Calculated properties

Within r²SCAN+U, Mg2CoTa2O8 in C2/c (at 300 K) is found to have a lattice thermal conductivity κ$_L$ of an individual 100 nm crystallite along the a axis of 2.7 W m-1 K-1, a lattice contribution to the thermal conductivity along b within one grain of size 100 nm of 3.4 W m-1 K-1 and a lattice thermal conductivity along the c axis within a single 100 nm grain of 4.2 W m-1 K-1. Within hybrid DFT (HSE06), rhombohedral CsNbF$_6$ in R$\bar{3}$, no. 148 is found to have an electronic part of the relative permittivity (ε$_{el}$) of 2.14, an index of refraction (n) of 1.46, a birefringence magnitude of 0.019, a sub-gap reflectivity R of 0.035 and an electronic polarizability α$_e$ of 9.51 Å³ per formula unit. Within r²SCAN+rVV10 and r²SCAN, plumboselite (Pb$_3$O$_2$(SeO$_3$)) is found to have a maximum squared thickness-shear coupling factor of 4.3 %, a largest effective transverse piezoelectric coefficient of a clamped film of 0.61 C/m² and a maximum energy harvesting figure of merit of 1.8 GPa. IrPTe in P21/c (at 300 K) was studied in DFT (r2SCAN), where its κ$_L$ along a equals 35 W m-1 K-1, its κ$_L$ along b equals 37 W m-1 K-1 and its phonon thermal conductivity parallel to c equals 42 W m-1 K-1. Within HSE06 with spin–orbit coupling, conduction electrons in tetragonal RuBi$_4$I$_2$ in I4/m, no. 87 is found to have a Seebeck coefficient at 900 K and a carrier concentration of 1e+18 cm⁻³ of -422 uV/K, a Seebeck coefficient at 900 K and a carrier concentration of 1e+19 cm⁻³ of -449 uV/K, a Seebeck coefficient at 900 K and a carrier concentration of 1e+20 cm⁻³ of -270 uV/K and a Seebeck coefficient at 900 K and a carrier concentration of 1e+21 cm⁻³ of -85 uV/K. tetragonal Ca$_2$SnGe$_2$ in P4/mbm, no. 127 was studied in PBEsol with spin–orbit coupling, where its relative increase in electrical resistivity with temperature at room temperature equals 0.35 % per K, its 77 K resistivity equals 6.5 μΩ·cm, its ρ$_{wire}$ (8 nm, 300 K, best of three axes) equals 46 μΩ·cm, its current-weighted MFP at room temperature equals 5.9 nm, its Drude momentum relaxation time at room temperature equals 8.4 fs and its electronic heat conductivity λ$_e$ at room temperature by the Wiedemann–Franz–Lorenz law equals 21 W m-1 K-1. monoclinic Cd$_5$(BO$_3$)$_3$F in Cm, no. 8 was studied in DFT (r2SCAN), where its electron Fröhlich parameter α$_e$ equals 2.44, its binding energy of the electron polaron equals 112 meV, its polaronic electron mass equals 0.63 m_e, its Frohlich coupling strength for holes equals 11.4 and its effective longitudinal optical phonon frequency equals 44 meV. cubic La$_3$Sc$_5$O$_{12}$ in Ia$\bar{3}$d, no. 230 (for T = 300 K) was studied in DFT (r2SCAN), where its lattice thermal conductivity κ$_L$ equals 3.8 W m-1 K-1, its lattice thermal conductivity κ$_{pure}$ of isotopically pure material equals 3.8 W m-1 K-1, its κ$_L$ at 100 nm grain size equals 2.4 W m-1 K-1, its lattice thermal diffusivity (D$_{lat}$) equals 1.6 mm²/s, its volumetric heat capacity at constant volume equals 2.32 MJ/(m³ K) and its heat-capacity-weighted anharmonic phonon linewidth as a percentage of frequency equals 2.4. Within DFT (r2SCAN), orthorhombic Rb$_3$AuSn$_4$ in Pmmn, no. 59 (remark: without LO-TO splitting) is found to have a top zone-centre optical mode of 183 cm^-1. orthorhombic Bi$_3$SbS$_6$ in Cmc2$_1$, no. 36 was studied in r²SCAN+rVV10, where its E$_{nonpolar}$ − E$_{polar}$ equals 121 meV atom⁻¹. Zr2Ni2AlBi in I-42d was studied in DFT (r2SCAN), where its maximum longitudinal piezoelectric stress coefficient equals 0.05 C/m², its maximum longitudinal piezoelectric strain coefficient equals 0.4 pC/N, its maximum shear piezoelectric coefficient d equals 0.9 pC/N, its magnitude of the hydrostatic piezoelectric strain constant equals 0.0 pC/N, its largest longitudinal open-circuit electric field per unit uniaxial stress equals 1.6 mV m/N and its largest squared electromechanical coupling coefficient for thickness vibration equals 0.0 %. Within r²SCAN+rVV10, orthorhombic SrCaZnSb$_2$ in Cmc2$_1$, no. 36 is found to have a Sr RMS displacement per axis at 0 K of 0.048 Å, a Ca RMS displacement per axis at 0 K of 0.052 Å, a Zn RMS displacement per axis at 0 K of 0.050 Å and a Sb RMS displacement per axis at 0 K of 0.039 Å. Within DFT (r2SCAN), monoclinic LiInP$_2$O$_7$ in P2$_1$, no. 4 (for T = 300 K) is found to have a heat-carrier mean free path (median) of 46 nm, a median group velocity of heat-carrying phonons of 3.0 km s⁻¹ and a median lifetime of heat-carrying phonons of 13 ps. AgMn3O8 in C2/m (at 300 K) was studied in r²SCAN+U, where its κ$_L$ along a equals 4.3 W m-1 K-1, its κ$_L$ along b equals 5.2 W m-1 K-1 and its phonon thermal conductivity parallel to c equals 3.3 W m-1 K-1. trigonal Mg$_2$Ga$_2$Te$_5$ in P$\bar{3}$m1, no. 164 was studied in r²SCAN+rVV10, where its 298 K rms displacement ⟨u_c²⟩^(1/2) of magnesium atoms equals 0.141 Å, its rms displacement of Mg perpendicular to c at 298 K equals 0.144 Å, its 298 K rms displacement ⟨u_c²⟩^(1/2) of gallium atoms equals 0.124 Å, its rms displacement of Ga perpendicular to c at 298 K equals 0.120 Å, its 298 K rms displacement ⟨u_c²⟩^(1/2) of tellurium atoms equals 0.118 Å and its rms displacement of Te perpendicular to c at 298 K equals 0.123 Å. rhombohedral CuInAl$_4$S$_8$ in R3m, no. 160 was studied in DFT (r2SCAN), where its maximum squared thickness-shear coupling factor equals 0.1 %, its largest effective transverse piezoelectric coefficient of a clamped film equals 0.08 C/m² and its maximum energy harvesting figure of merit equals 0.07 GPa.